Computed values

## clean amorphous InGaZnO4 surface, surface In atom (bonded to 3 O, and to O of the adsorbate; 1.5 Å below the adsorbate-free surface's top heavy atom) beside reacted H2O (split into OH (on Ga and In) and H (on O)), surface coverage 0.86 nm⁻²
HSE06 ΔSCF on r²SCAN+rVV10 geometries results
remark: its lab check passed, but had no case like this; one small patch, and a learned potential made the glass; its calibration, in a metal, may not carry over; other products may be lower
core-level In 3d5/2 binding energy (from the vacuum level of the adsorbate-free surface, calibrated to one measured line): 451.33 eV

## hydroxylated bixbyite In2O3(111), with 3.4 bridging OH per nm²
PBEsol ΔSCF on r²SCAN+rVV10 geometries results
remark: its calibration, in a metal, may not carry over
core-level In 3d5/2 binding energy (interior line, about 4 Å deep, from the vacuum level, calibrated to one measured line): 448.19 eV

## α-cristobalite SiO2(101) with 4.9 single silanols per nm², In atom (bonded to 3 Cl, and to O of the surface) of intact adsorbed InCl3, coverage 0.61 per nm²
PBEsol ΔSCF on r²SCAN+rVV10 geometries results
remark: its lab check passed, but had no case like this; its calibration, in a metal, may not carry over
core-level In 3d5/2 binding energy (from the vacuum level of the adsorbate-free surface, calibrated to one measured line): 451.69 eV